First-principles data

GaScHf₆N (P3m1); PBEsol; electronic DOS in a window of about ±0.2 eV centered on the Fermi energy: 0.979 states/eV per atom; shear modulus (VRH average): 50.43 GPa; Hill Young's modulus EH: 132.2 GPa; second-order elastic constant C11: 180.1 GPa; second-order elastic constant C12: 93.03 GPa; second-order elastic constant C13: 73.41 GPa
Zr₃TiS₄Se₄ (P3m1), uniaxially strained by +1% along [11̄00]; rev-vdW-DF2; volume per atom: 23.0 Å³ per atom
MnAlSb₂O₈ (Cmmm); PBEsol; volume per atom: 10.7 Å³ per atom
Ga₂Ru₃Ta₃ (R3m); LDA (remark: doubtful: it includes the strain energy of another functional's geometry); enthalpy of formation: -0.29 eV/atom